## gallium nitride in P63mc, Ni on Ga's site at the threading edge (a-type) dislocation, Burgers vector 1/3⟨11-20⟩, line along [0001], glide plane (1-100), core structure: 8 ring, one defect per 10.4 Å of line
r2SCAN meta-GGA results
dNN(Ni) at the dislocation core, q = -1: 1.85 Å
Löwdin atomic charge of Ni at the dislocation core (defect charge state -1): 1.11 e
Hirshfeld moment on the Ni atom at the dislocation core (q = -1): 1.38 Bohr magnetons
distance from the dislocation core center to the most stable site, q = -1: 0.5 Å
ΔV/V (Voronoi) of its most favorable site in the clean core (q = -1): 6.8 %